First-principles data

AlLaCaGeO6(10-14) (R3) | r2SCAN | E_surf 1.50 J/m^2
BiIn3(211) (Pm-3m) | r2SCAN+rVV10 (remark: perhaps lowered by a distortion) | E_surf 0.47 J/m^2
Pt3Fe13(013) (Amm2) | r2SCAN | E_surf 2.28 J/m^2
WGeSi(001) (P4/nmm) | r2SCAN | E_surf 1.72 J/m^2